Calculated properties

tetragonal BaRh2Sb2 (space group I4/mmm, no. 139)
functional: r2SCAN
average volume per atom: 25.0 Å^3/atom

monoclinic ordered Al0.5Ga1.5PBi (space group C2, no. 5)
functional: HSE06
average volume per atom: 25.4 Å^3/atom